Simulation summary

monoclinic HfZrSe4 (P21/c) by DFT-PBEsol => smallest separation between any zirconium atom and another atom 2.631 angstrom
monoclinic ZrO2 (C2/m) by DFT-PBEsol => smallest separation between any zirconium atom and another atom 1.925 angstrom